| crystal | symmetry | system | theory | remark | formation energy E_f [eV] |
|---|---|---|---|---|---|
| In2GaAlO6 | P-6m2 | neutral Li in an interstitial position (Li_i), 30-site supercell, all Δμ = 0 relative to the elemental phases | PET-OMat-S+D3(BJ) (machine-learned potential) | - | 0.06 |
| LiAlSe2 | R-3m | neutral Al vacancy, 28-atom cell, from the pure elements | PBEsol | doubtful: it includes the strain energy of another functional's geometry | 4.46 |
| dimagnesium silicate (Mg2SiO4) | Fd-3m | neutral O-site vacancy (V_O), 28-site supercell, all Δμ = 0 relative to the elemental phases | PBEsol | - | 6.40 |
| W2Mo2Ge3Si5 | Pm | neutral antisite Ge on the Mo sublattice (Ge_Mo) (next to 3 Ge and 7 Si), 24-site supercell, all Δμ = 0 relative to the elemental phases | PET-MAD-S 1.6 (machine-learned potential) | - | 5.04 |
| Ga2PSb | P-4m2 | neutral antisite P on the Ga sublattice (P_Ga), 32-site supercell, all Δμ = 0 relative to the elemental phases | PBE | - | 1.68 |
| wurtzite AlAs | P63mc | neutral Al interstitial, 48-atom cell, As-rich | PBEsol | doubtful: it includes the strain energy of another functional's geometry | 3.77 |
| Na6SbBi | P-6m2 | neutral Na interstitial, 24-atom cell, from the pure elements | rVV10 | doubtful: it includes the strain energy of another functional's geometry | 0.60 |
| SiGe | P1 | neutral Ge-site vacancy (V_Ge) (site 1 of 4), Ge-rich limit, 32-atom supercell | PBEsol | - | 3.18 |
| Ca3PI3 | I4132 | neutral P-site vacancy (V_P), 28-site supercell, all Δμ = 0 relative to the elemental phases | PBEsol | - | 4.11 |
| zirconium(III) nitride (ZrN) | P63/mmc | neutral B in an interstitial position (B_i), N-rich limit, 36-atom supercell | PET-OMat-S (machine-learned potential) | - | 4.39 |
| antiperovskite Y3TlC | - | neutral antisite Y on the Tl sublattice (Y_Tl), 40-site supercell, all Δμ = 0 relative to the elemental phases | LDA | doubtful: it includes the strain energy of another functional's geometry | 3.53 |
| CdSnSb2 | R3m | neutral Sb-site vacancy (V_Sb) (next to 1 Cd and 3 Sn), 28-site supercell, all Δμ = 0 relative to the elemental phases | PET-MAD-S 1.6 (machine-learned potential) | - | 1.63 |